DFT results

monoclinic hafnium dioxide, substitutional La impurity at the Hf site adjacent to a vacancy on the O sublattice (La_{Hf}–V_{O}), on O bonded to 3 Hf at 2.08 Å on average, magnetization 0 μB per cell at charge +1 and 1 μB per cell at charge 0
functional: DD-r2SCAN
remark: the host also self-traps holes; such values missed their lab check
vertical emission energy if radiative (hole capture at charge 0): 3.10 eV
vertical photoionization energy (hole release from charge +1): 5.69 eV